Computed values

slab of Pca2_1 Hf$_{0.5}$Zr$_{0.5}$O$_{2}$(111) in contact on both sides with the (111) surface of short-circuited iridium electrodes, 6 cation planes thick, ordered alloy, fcc Ir strained to fit the film, abrupt single-domain model, polarization counted from cubic fluorite, with 1/2 F added for each outermost cation at its top interface, at the bottom electrode; TASK on r2SCAN+rVV10 geometries (remark: the same calculation in r2SCAN+rVV10 missed its lab check; includes any change in the interface's bonding); electron barrier change ΔΦ$_{n}$ upon polarization switching (away from the electrode minus toward it): -0.10 eV
bond scission in CH$_{3}$N(CH$_{3}$)CH$_{2}$CH* to give N(CH$_{3}$)$_{2}$* and CH$_{2}$CH* on NiSi(010) with a mixed Ni–Si termination (axis convention b < a < c); optB88-vdW//rev-vdW-DF2 (remark: the same calculation in rev-vdW-DF2 missed its lab check); reaction barrier measured from the adsorbed reactant: 0.85 eV
SiO$_{2}$(101) (α-cristobalite, 4.9 single silanols/nm²), band of the skeletal bend at N bonded to two C, Hf and Si (one mode per cell) at the reacting site after the step Hf-O-H* + SiH(NMe2)3 → Hf-O-SiH(NMe2)2* + HNMe2 (earlier: HfCl4 binds at O-H and loses Cl as HCl, then H2O replaces the grafted group's Cl with OH, releasing HCl (three times)), 1.6 nm² cell; rev-vdW-DF2 (remark: not checked against measurements; the product may have lower forms); IR band intensity per simulation cell (electric field along the surface normal): 2.5 km/mol
hydroxylated m-HfO$_{2}$($\bar{1}$11) with 2.3 terminal and 2.3 bridging OH groups per nm², band of the O-H stretch of hydrogen-bonded OH bonded to two Hf (the 3rd highest in wavenumber of 3 such; one mode per cell) at the reacting site after the step O-H* + TiCl4 → O-TiCl3* + HCl, 1.3 nm² cell; DFT (PBEsol) (remark: such values missed their lab check in r2SCAN+rVV10; the product may have lower forms); harmonic vibrational frequency: 2610 cm⁻¹
ordered Mg$_{0.5}$Zn$_{0.5}$Se (space group P$\bar{4}$m2), Ir atom occupying a Zn lattice site, an ordered alloy; DD-RSH-CAM; max. stable charge state q: 2 e; lower limit of the stable charge states: -1 e
4H-SiC, complex formed by a vanadium atom occupying a Si lattice site and an As atom occupying a Si lattice site, in its lowest form at each charge; HSE06 hybrid DFT (remark: the pair may not be bound; not checked against measurements); lowest principal value of the defect elastic dipole, q = +2, Fermi energy at the valence-band maximum (expansion positive): -1.5 eV; intermediate principal value of the elastic dipole tensor (positive = expansive) for charge state +2, Fermi level at the VBM: 9.2 eV; maximum principal elastic dipole, charge +2, E$_{F}$ − E$_{VBM}$ = 0 (positive for expansion): 9.5 eV
reaction Ni(iPr-amd)2* → Ni(CH3CH(CH3)NC(CH3)NC(CH3)CH3)(iPr-amd)* + H* on Al/Ni-terminated NiAl(110) precovered with 12.2 Al per nm², 1.64 nm² cell, iPr-amd: N,N'-diisopropylacetamidinate; rev-vdW-DF2 (remark: the surface itself rearranges); breaking C-H bond distance at the TS: 1.88 Å; magnitude of the TS imaginary frequency with the slab atoms held fixed: 330 cm⁻¹; net Bader charge of the adsorbate at the transition state: -2.90 e; ΔZPE‡ (forward): -0.19 eV
splitting of the germanium model compound GeH$_{2}$(GeH$_{3}$)-GeH$_{3}$ at the Ge-Ge bond by the HF$_{2}$⁻ anion in water, 4 further explicit waters, etchant at 1 mol/L, direct path with no adduct; ωB97M-V/SMD//B3LYP-D4 (remark: this method missed its lab check; rough, as its top isn't a saddle; ωB97M-V's barriers for Ge and SiGe are far above those from measured etch rates); gas-phase electronic component of the free-energy barrier at 25 °C: 76.4 kJ mol⁻¹; continuum solvation component of the Gibbs free energy barrier at 25 °C: 26.2 kJ mol⁻¹; zero-point component ΔE$_{ZPE}$ of the Gibbs activation energy at 25 °C: -4.6 kJ mol⁻¹; ΔH‡_thermal (25 °C, excl. ZPE): 4.2 kJ mol⁻¹; entropic barrier −TΔS‡ at 25 °C: 40.8 kJ mol⁻¹
ordered ZnSe$_{0.25}$S$_{0.75}$ (space group P$\bar{4}$3m), O atom occupying a S lattice site, an ordered alloy; r2SCAN with HSE06 band edges; only thermodynamically stable charge state: 0.00 e
ordered Hf$_{0.5}$Zr$_{0.5}$O$_{2}$ (space group Pc), vacancy–C complex (V$_\text{O}$–C$_\text{O}$), polar orthorhombic phase, Hf and Zr in alternate (001) planes, charge +2, at a 3-fold site of O, C1 symmetry, atom: the defect's C, with 1 O, 1 Zr and 2 Hf as neighbours; r2SCAN meta-GGA; highest single-atom vibrational wavenumber with all other atoms frozen: 786 cm⁻¹; middle principal Einstein frequency of the atom with the rest of the lattice held fixed: 505 cm⁻¹; single-atom vibrational frequency in the softest direction with all other atoms frozen: 411 cm⁻¹
SrF$_{2}$ (111), reaction Sr* + 2 F* + CF3COOH(g) → Sr vacancy + SrF(CF3COO)(g) + HF(g) at a top Sr atom (originally bonded to 7 F), 1.29 nm² cell; rev-vdW-DF2//r2SCAN+rVV10 (remark: r2SCAN+rVV10 missed its lab check on which materials etch); overall reaction energy per removed atom: 5.70 eV
dissociation of adsorbed (CH₃)₂NNH₂ into adsorbed N(CH₃)₂ and NH₂ on Ru(0001) with 1.3 ethylbenzene (PhEt) molecules per nm² already adsorbed, 1.59 nm² cell, PhEt: ethylbenzene; harmonic transition-state theory on optB88-vdW//rev-vdW-DF2 (remark: the same calculation in rev-vdW-DF2 missed its lab check on clean surfaces' barriers; may be too fast, as any rise to the separated fragments isn't counted); log10 k$_{fwd}$ (s⁻¹) at 200 °C: 10.8; log10 k$_{fwd}$ (s⁻¹) at 300 °C: 11.2; log10 k$_{fwd}$ (s⁻¹) at 400 °C: 11.6
hmds⁺ (rearranged) + PCl$_{2}$ + 2 e⁻ dissociative-ionization channel of e⁻ + PCl$_{2}$(hmds) in the gas phase, hmds: bis(trimethylsilyl)amido; r2SCAN-D4//ωB97X-D3(BJ) (remark: not checked against measurements); 0 K thermochemical threshold energy: 9.11 eV
tetragonal GeO$_{2}$, Ge monovacancy, net spin 2 μB at charge 0 and 1 μB at charge -1; DD-r2SCAN (remark: the same atoms are lower as another defect; such values missed their lab check); reorganisation energy λ for q = 0, starting at the q = -1 equilibrium geometry: 1.18 eV; Huang–Rhys factor S for relaxation in charge state 0 from the geometry of charge state -1: 25; effective phonon energy at charge 0, 0/-1 configuration coordinate: 40 meV; reorganisation energy λ for q = -1, starting at the q = 0 equilibrium geometry: 1.47 eV; Huang–Rhys factor S for relaxation in charge state -1 from the geometry of charge state 0: 30; effective phonon energy at charge -1, 0/-1 configuration coordinate: 43 meV
outward diffusion of N at the Pt(111) surface, the most weakly bound atom of an adsorbed layer of 10.6 N atoms/nm² (5 per cell), with the others left on the surface, from its most stable site up to 2.15 Å deep to that on the surface; r2SCAN+rVV10 on rescaled rev-vdW-DF2 geometries (remark: not checked against measurements); effective barrier for the overall process, ZPE not included: 1.53 eV
the reaction Mo(CH2CHCH2)3(CH2CHCH)* → Mo(CH2CHCH2)3* + CH2CHCH* on Mo(110) precovered with 9.1 O per nm², 1.75 nm² cell; RPBE//rev-vdW-DF2 (remark: this method puts whole depositions too far uphill); reaction energy at infinite separation of the adsorbed species: -0.68 eV